Calculated properties

According to DFT (r2SCAN), ordered NiTe₀.₅Se₀.₅ (Cm, monoclinic) has an occupation n_3d per Ni atom of 8.8, a normalized first moment of the occupied Ni 3d projected density of states about E_F of -2.01 eV, an occupation n_5s per Te atom of 1.8, a normalized first moment of the occupied Te 5s projected density of states about E_F of -11.99 eV, an occupation n_5p per Te atom of 4.2 and a normalized first moment of the occupied Te 5p projected density of states about E_F of -3.75 eV.
According to DFT (r2SCAN), In₂Sc₄O₉ (P-3c1, trigonal) has an occupation n_2p per O atom of 5.0 and a VBM-referenced center of mass of the occupied O 2p partial DOS of -1.65 eV.
At the r2SCAN+U level, Ga₂Fe₂Ca₃O₁₀ (Pc, monoclinic) shows an occupation n_2p per O atom of 5.1 and a VBM-referenced center of mass of the occupied O 2p partial DOS of -2.27 eV.
At the DFT (r2SCAN) level, YZn10Ga2 (Fmmm) shows an occupation n_4p per Ga atom of 3.2 and a normalized first moment of the occupied Ga 4p projected density of states about E_F of -4.44 eV.
At the DFT (r2SCAN) level, Y6RuAg5 (Cmmm) shows an occupation n_4d per Y atom of 2.1, a normalized first moment of the occupied Y 4d projected density of states about E_F of -1.89 eV, an occupation n_4d per Ru atom of 7.5, a normalized first moment of the occupied Ru 4d projected density of states about E_F of -1.73 eV, an occupation n_4d per Ag atom of 9.7 and a normalized first moment of the occupied Ag 4d projected density of states about E_F of -5.25 eV.
At the r2SCAN+rVV10 level, C₁₀H₈Ag₃ClN₂O₄S₂ (C2/c, monoclinic) shows an occupation n_3p per Cl atom of 1.4 and a VBM-referenced center of mass of the occupied Cl 3p partial DOS of -9.14 eV.
At the r2SCAN+rVV10 level, Cs2Sr2USe6 (C2/m) shows an occupation n_5p per Cs atom of 6.0, a VBM-referenced center of mass of the occupied Cs 5p partial DOS of -7.93 eV, an occupation n_6d per U atom of 2.9, an occupation n_5f per U atom of 2.8, a VBM-referenced center of mass of the occupied U 5f partial DOS of -0.85 eV and an occupation n_4p per Se atom of 4.8.
At the DFT (r2SCAN) level, NbTi₃La₃Ba₂O₁₅ (P3c1, trigonal) shows an occupation n_3d per Ti atom of 2.0, a VBM-referenced center of mass of the occupied Ti 3d partial DOS of -2.77 eV, an occupation n_4d per Nb atom of 2.6, a VBM-referenced center of mass of the occupied Nb 4d partial DOS of -3.37 eV, an occupation n_2p per O atom of 4.9 and a VBM-referenced center of mass of the occupied O 2p partial DOS of -1.88 eV.
According to r2SCAN+rVV10, Ce₂LaTl₃Se₆ (C2/m, monoclinic) has an occupation n_6s per Tl atom of 1.9, a VBM-referenced center of mass of the occupied Tl 6s partial DOS of -5.11 eV, an occupation n_6p per Tl atom of 0.9, an occupation n_5d per La atom of 1.7, an occupation n_4f per La atom of 0.2 and a VBM-referenced center of mass of the occupied La 4f partial DOS of -2.11 eV.
At the DFT (r2SCAN) level, CoCe₂Ge (P2₁/m, monoclinic) shows an occupation n_4s per Ge atom of 1.3, a normalized first moment of the occupied Ge 4s projected density of states about E_F of -8.60 eV, an occupation n_4p per Ge atom of 2.9 and a normalized first moment of the occupied Ge 4p projected density of states about E_F of -2.46 eV.
According to DFT (r2SCAN), TlNd₂ (P6₃/mmc, hexagonal) has an occupation n_5d per Nd atom of 2.1, a normalized first moment of the occupied Nd 5d projected density of states about E_F of -1.15 eV, an occupation n_6s per Tl atom of 1.3, a normalized first moment of the occupied Tl 6s projected density of states about E_F of -6.56 eV, an occupation n_6p per Tl atom of 2.3 and a normalized first moment of the occupied Tl 6p projected density of states about E_F of -1.30 eV.
According to r2SCAN+rVV10, CsTl2U3Se8 (Cm) has an occupation n_5f per U atom of 2.8, a normalized first moment of the occupied U 5f projected density of states about E_F of -0.95 eV, an occupation n_4p per Se atom of 4.4 and a normalized first moment of the occupied Se 4p projected density of states about E_F of -2.33 eV.
At the DFT (r2SCAN) level, Pd8Sn2P (C2/m) shows an occupation n_3p per P atom of 3.4 and a normalized first moment of the occupied P 3p projected density of states about E_F of -5.23 eV.
At the DFT (r2SCAN) level, Ru₅VTa₄ (P4/mmm, tetragonal) shows an occupation n_5d per Ta atom of 3.8, a normalized first moment of the occupied Ta 5d projected density of states about E_F of -3.26 eV, an occupation n_3d per V atom of 3.7, a normalized first moment of the occupied V 3d projected density of states about E_F of -2.93 eV, an occupation n_4d per Ru atom of 7.3 and a normalized first moment of the occupied Ru 4d projected density of states about E_F of -3.32 eV.
According to DFT (r2SCAN), Zn₅Ag₇Ba (Imm2, orthorhombic) has an occupation n_5p per Ba atom of 6.0, a normalized first moment of the occupied Ba 5p projected density of states about E_F of -13.49 eV, an occupation n_4d per Ag atom of 9.9, a normalized first moment of the occupied Ag 4d projected density of states about E_F of -5.02 eV, an occupation n_3d per Zn atom of 10 and a normalized first moment of the occupied Zn 3d projected density of states about E_F of -7.62 eV.
According to DFT (r2SCAN), Zn₂RbF₆ (P-31m, trigonal) has an occupation n_4p per Rb atom of 6.0, a normalized first moment of the occupied Rb 4p projected density of states about E_F of -6.98 eV, an occupation n_3d per Zn atom of 9.8, a normalized first moment of the occupied Zn 3d projected density of states about E_F of -3.91 eV, an occupation n_2p per F atom of 5.7 and a normalized first moment of the occupied F 2p projected density of states about E_F of -2.27 eV.
According to DFT (r2SCAN), In₂Ba₃F₁₂ (P4/mbm, tetragonal) has an occupation n_5p per Ba atom of 5.9, a VBM-referenced center of mass of the occupied Ba 5p partial DOS of -8.48 eV, an occupation n_5s per In atom of 0.4, a VBM-referenced center of mass of the occupied In 5s partial DOS of -4.20 eV, an occupation n_5p per In atom of 0.5 and a VBM-referenced center of mass of the occupied In 5p partial DOS of -2.70 eV.
According to r2SCAN+rVV10, Y5Se7 (C2/m) has an occupation n_4d per Y atom of 1.8, an occupation n_4p per Se atom of 4.7 and a normalized first moment of the occupied Se 4p projected density of states about E_F of -4.19 eV.
According to DFT (r2SCAN), CrMoLa₂C₃ (Cm, monoclinic) has an occupation n_5d per La atom of 2.1, an occupation n_4f per La atom of 0.2, a normalized first moment of the occupied La 4f projected density of states about E_F of -1.95 eV, an occupation n_4d per Mo atom of 4.9, an occupation n_3d per Cr atom of 4.9 and a normalized first moment of the occupied Cr 3d projected density of states about E_F of -2.39 eV.
According to DFT (r2SCAN), IrZrGe₂ (Immm, orthorhombic) has an occupation n_4p per Ge atom of 2.8 and a normalized first moment of the occupied Ge 4p projected density of states about E_F of -4.17 eV.
According to r2SCAN+rVV10, K₂Rb₃CsI₆ (C2/m, monoclinic) has an occupation n_5p per Cs atom of 6.0, a VBM-referenced center of mass of the occupied Cs 5p partial DOS of -6.78 eV, an occupation n_4p per Rb atom of 6.0, a VBM-referenced center of mass of the occupied Rb 4p partial DOS of -9.41 eV, an occupation n_3p per K atom of 6.0 and a VBM-referenced center of mass of the occupied K 3p partial DOS of -12.30 eV.
At the DFT (r2SCAN) level, Mg5Zn2Sn (I4/mcm) shows an occupation n_3d per Zn atom of 10, a normalized first moment of the occupied Zn 3d projected density of states about E_F of -7.68 eV, an occupation n_5s per Sn atom of 1.8, a normalized first moment of the occupied Sn 5s projected density of states about E_F of -7.71 eV, an occupation n_5p per Sn atom of 4.3 and a normalized first moment of the occupied Sn 5p projected density of states about E_F of -2.75 eV.
According to r2SCAN+rVV10, C₅H₁₂ClGaO (P2₁/c, monoclinic) has an occupation n_4s per Ga atom of 0.8, a VBM-referenced center of mass of the occupied Ga 4s partial DOS of -5.58 eV, an occupation n_4p per Ga atom of 1.0, a VBM-referenced center of mass of the occupied Ga 4p partial DOS of -3.30 eV, an occupation n_1s per H atom of 0.8 and a VBM-referenced center of mass of the occupied H 1s partial DOS of -4.85 eV.
According to r2SCAN+rVV10, C₆H₂₂CuN₄O₈ (P-1, triclinic) has an occupation n_2p per C atom of 2.4, a VBM-referenced center of mass of the occupied C 2p partial DOS of -6.42 eV, an occupation n_2p per O atom of 4.9 and a VBM-referenced center of mass of the occupied O 2p partial DOS of -4.33 eV.
At the DFT (r2SCAN) level, PtCaSbO₆ (P-31c, trigonal) shows an occupation n_2p per O atom of 5.0 and a normalized first moment of the occupied O 2p projected density of states about E_F of -3.04 eV.
At the DFT (r2SCAN) level, ZnNiMgSc (F-43m, cubic) shows an occupation n_3d per Sc atom of 2.3, a normalized first moment of the occupied Sc 3d projected density of states about E_F of -1.75 eV, an occupation n_3d per Ni atom of 9.0, a normalized first moment of the occupied Ni 3d projected density of states about E_F of -1.64 eV, an occupation n_3d per Zn atom of 9.9 and a normalized first moment of the occupied Zn 3d projected density of states about E_F of -7.48 eV.
According to DFT (r2SCAN), RhGaInS₄ (Imma, orthorhombic) has an occupation n_4d per Rh atom of 7.9, a normalized first moment of the occupied Rh 4d projected density of states about E_F of -3.08 eV, an occupation n_3p per S atom of 4.5 and a normalized first moment of the occupied S 3p projected density of states about E_F of -4.39 eV.
At the r2SCAN+rVV10 level, C₈H₁₆N₂O₃ (P-1, triclinic) shows an occupation n_2p per C atom of 2.7, a VBM-referenced center of mass of the occupied C 2p partial DOS of -4.54 eV, an occupation n_1s per H atom of 0.6, a VBM-referenced center of mass of the occupied H 1s partial DOS of -4.97 eV, an occupation n_2p per O atom of 4.8 and a VBM-referenced center of mass of the occupied O 2p partial DOS of -3.02 eV.
At the r2SCAN+U level, K2InPuBr6 (P21/c) shows an occupation n_3p per K atom of 6.0, a VBM-referenced center of mass of the occupied K 3p partial DOS of -13.34 eV, an occupation n_5s per In atom of 1.9, a VBM-referenced center of mass of the occupied In 5s partial DOS of -2.49 eV, an occupation n_5p per In atom of 0.8 and an occupation n_6d per Pu atom of 1.9.
According to r2SCAN+rVV10, AuBa₅P₂O (Cmc2₁, orthorhombic) has an occupation n_2p per O atom of 5.3 and a normalized first moment of the occupied O 2p projected density of states about E_F of -3.90 eV.
According to DFT (r2SCAN), Pt3Si (C2/m) has an occupation n_5d per Pt atom of 9.0, a normalized first moment of the occupied Pt 5d projected density of states about E_F of -3.85 eV, an occupation n_3p per Si atom of 2.6 and a normalized first moment of the occupied Si 3p projected density of states about E_F of -5.76 eV.
At the r2SCAN+rVV10 level, NpOI (P4/nmm, tetragonal) shows an occupation n_5p per I atom of 5.2 and a VBM-referenced center of mass of the occupied I 5p partial DOS of -3.55 eV.